First-principles data

Task: estimate the r²SCAN result for ordered CaSi₀.₂₅Ge₀.₇₅ in Cm, no. 8.
Answer: DOS near EF (about ±0.2 eV) 0.378 states/eV per atom, shear modulus (VRH average) 38.88 GPa, isotropic Young's modulus in the Voigt–Reuss–Hill (VRH) scheme 93.66 GPa, Poisson's ratio (Voigt–Reuss–Hill average) 0.204, longitudinal sound velocity vl (polycrystalline) 5.501 km/s and vt (polycrystal) 3.353 km/s

Q: What does PBEsol give for Pd₅SnPb in P4/mmm, no. 123?
A: The formation energy from the elements is -0.4 eV/atom.

Q: What does LDA give for TlFeF₆ in R-3, no. 148 (remark: doubtful: it includes the strain energy of another functional's geometry)?
A: The formation energy from the elements is -2.1 eV/atom.

Task: estimate the LDA result for C₁₀H₆S₂ in P-1, no. 2.
Answer: effective mass of electrons 1.70 m0

Task: estimate the r²SCAN result for antiperovskite Ba₃SnO in Pm-3m, no. 221 (uniaxially strained by -3% along [001]).
Answer: mass density 5.649 g/cc, average nearest-neighbor distance 2.926 angstrom, shortest bond length from Ba to its first coordination sphere 2.650 angstrom, distance from Ba to its farthest first-shell neighbor 2.753 angstrom and average Poisson strain 0.754 %

Task: estimate the PET-OMat-S (machine-learned potential) result for SrCaFeGeO₆ in P4₂/mmc, no. 131.
Answer: shear modulus (VRH average) 87.94 GPa, isotropic Young's modulus in the Voigt–Reuss–Hill (VRH) scheme 215.2 GPa, highest zone-center phonon frequency of the computed cell 722.0 cm-1, ΔE vs. F-43m order -1.623 meV per atom, Poisson's ratio (Voigt–Reuss–Hill average) 0.224 and longitudinal sound velocity vl (polycrystalline) 6.982 km/s

Task: estimate the PET-OMAD-S (machine-learned potential) result for ordered Zr₀.₇₅Ti₀.₂₅Se₀.₅Te₁.₅ in P2/m, no. 10 (remark: doubtful: it includes the strain energy of another functional's geometry).
Answer: formation energy from the elements -0.9 eV/atom

In the lab, Ta2O5 (phase not stated) shows a band gap of 4.0 eV.
Q: What does r2SCAN+D3(BJ) give for Ta2O5 in P-1?
A: The calculated band gap Eg is 3.8 eV.